r2SCAN + harmonic transition-state theory run on dititanium nitride (Ti2N) in P42/mnm, No. 136, interstitial I (I_i) diffusion, parallel to [001], where diffusion is fastest (remark: not checked against measurements; the lowest interstitial has a host atom off its site, which may take a high barrier to reach; in the undisturbed crystal it would dissolve less, bind to vacancies more strongly and perhaps move faster; the small cell strains the interstitial, raising its energy; the small cell strains the saddle, raising its energy; one saddle of the network is mostly a move of host atoms, with an assumed prefactor; most of the impurity would be trapped at vacancies, so a measured diffusivity would be lower; reaching this path from the most stable site may cost more) finished: log10 diffusivity (m²/s, T = 100 °C) = -14.8, log10 diffusivity (m²/s, T = 400 °C) = -11.6, log10 diffusivity (m²/s, T = 800 °C) = -10.2, diffusion Ea (local Arrhenius slope, 400 °C) = 0.53 eV, log10 of the diffusion pre-exponential factor D0 (m²/s) at 400 °C = -7.7
DFT (r2SCAN) run on S diffusion along the coincidence interface of Rh(111) with TiN(001), 16:11 coincidence cell, rotation angle 4.3°, TiN strained by 2.4% and -0.8% (remark: this method missed its lab check; an idealized interface) finished: segregation energy, E_seg, with respect to the most stable bulk site in Rh (negative for attraction) = -1.19 eV
DFT (PBEsol) run on bare α-Al2O3(0001), band of the rock of CH3 bonded to Si (mixed with the antisymmetric Si-C stretch of CH3 bonded to Si; the 2nd highest in wavenumber of 4 such; one mode per cell) at the reacting site after the step SiMe3Cl → SiMe3* + Cl*, 1.4 nm² cell (remark: not checked against measurements; other bonds also changed, which the equation doesn't show; the product may have lower forms) finished: IIR per cell (E ⊥ surface) = 0.8 km/mol
a mean-field microkinetic model on optB88-vdW//rev-vdW-DF2 (worse than guessing on published processes) run on thermal Mo(N(CH3)2)4/Si3H8 ALD process for MoSi2 on the Si-terminated (112) face of tetragonal MoSi2, doses: 10 Pa for 2 s then 100 Pa for 10 s, with 5 s purges (remark: this model missed its lab check; growth from the precursor alone may be false; the model has no sink for the precursor's carbon, so any that stays limits growth; saturation is unsure, as dense layers rebuild the surface; no growth of MoSi2, with solid Si3N4 favoured; that may be false, as this functional puts deposition too far uphill) finished: net per-cycle Si growth at 100 °C = 0.0085 atoms/nm²
r2SCAN+rVV10 run on upper-layer-shifted HfSSe/HfS2 bilayer, 7/12 of the long diagonal from AbC CbA, with HfSSe on top ordered Se-Hf-S from the bottom, upper-case anion and lower-case cation sites, lettered from below, strained to a common lattice, AbC AcB located at 1/3 (remark: not checked against measurements) finished: energy referenced to the AbC AcB stacking order = 8.76 meV per unit cell, d_int (distance between the layers' facing atomic planes) = 3.202 Å, electrostatic potential jump from the vacuum below to the vacuum above = -0.1 mV
RPBE on r2SCAN geometries run on iridium oxide (IrO2) in P42/mnm, No. 136, vacancy-mediated Ta diffusion, substitutional on the Ir site, paired with V_Ir (remark: not checked against measurements) finished: solute–vacancy binding enthalpy at 0 K (positive when the pair is bound) = 1.04 eV
RPBE//rev-vdW-DF2 run on the reaction Co(CO)3(NO)* → Co(CO)3* + NO* on Si-terminated CoSi2(111) precovered with 8.1 Cl per nm², 1.12 nm² cell (remark: the surface itself rearranges; only an estimate, as no saddle converged; the reactant is unbound in this method, so this means little) finished: activation barrier relative to the adsorbed reactant = 2.85 eV
r2SCAN-D4//ωB97X-D3(BJ) run on the gas-phase ligand exchange SiBr4 + GeH4 → SiHBr3 + GeH3Br (remark: not checked against measurements) finished: enthalpy of reaction at 298 K = 7.4 kJ/mol
r2SCAN + T-matrix and Boltzmann transport run on diamond cubic Si in Fd-3m, Sr on Si's site, charge +1, 1 unpaired electron, Sr relaxed off the site, no free-carrier scattering, 1e20 defects/cm³ (remark: this method missed its lab check on dopants that give free carriers; leaves out scattering by the defect's spin or reorientation; rough, as its spin state depends on the k-points; rough, as an atom is too loosely held to be harmonic) finished: lattice thermal conductivity at 300 K with a boundary scattering length of 20 nm = 11.4 W/(m K), lattice thermal conductivity at 300 K with a boundary scattering length of 100 nm = 19.0 W/(m K), lattice thermal conductivity at 300 K with a boundary scattering length of 1000 nm = 25.7 W/(m K)
LAK on r2SCAN geometries run on indium gallium oxide (amorphous, 2 In per 1 Ga), In atom (neighbours O at 2.04, 2.05, 2.10, 2.16 and 2.35 Å; nearest metal In at 3.07 Å; 2.32 Å from the defect) at interstitial H (charge +1; as a hydroxyl; nearest metals In at 2.3 Å, Ga at 2.4 Å, Ga at 2.7 Å, In at 3.0 Å and In at 3.2 Å) (remark: such values missed their lab check, which had only other elements; a learned potential made the glass) finished: ¹¹⁵In quadrupolar coupling constant C_Q = -248 MHz, quadrupolar asymmetry parameter ηQ = 0.81
r2SCAN+rVV10 run on adsorbed Mn4 cluster on an α-cristobalite SiO2(101) slab with areal densities of 2.4 nm⁻² for OSi(CH3)3 and 2.4 nm⁻² for OH, lowest total energy among the structures sampled, no cluster-surface reaction (remark: this method missed its lab check; may include a change of the surface itself; an atom lies within the surface; rests on an intact structure that is metastable against reacting with the surface; its magnetic state differs between methods) finished: mean adsorption energy per atom relative to free atoms (positive = exothermic) = 1.20 eV, fragmentation energy into adsorbed clusters of 2 and 2 atoms = 2.17 eV
RPBE//rev-vdW-DF2 run on the reaction Al(CH3)3* → Al(CH3)2* + CH3* on Al/Ni-terminated NiAl(110) precovered with 3.2 CH2CHCH2 per nm², 0.94 nm² cell (remark: this method puts whole depositions too far uphill) finished: surface reaction energy ΔE, each adsorbate in its own cell = -0.25 eV